DFT results

With DFT-LDA, we obtain for Sc₃TiN₄ (Pm3̄m) (remark: doubtful: it includes the strain energy of another functional's geometry) a formation energy from the elements of -2.27 eV per atom.

With PET-OMat-S (machine-learned potential), we obtain for FePt₂Au (R3̄m) a formation energy from the elements of -0.11 eV per atom.